Computed values

Formula  Case  Theory  Remark  Cell parameter a [Å]  c [Å]
Gd-doped wurtzite Al0.67Sc0.33N with Gd on 12.5% of cation sites  stress-free, one quasi-random Al26Sc16Gd6N48 cell  r2SCAN meta-GGA  not checked against measurements  3.370  5.062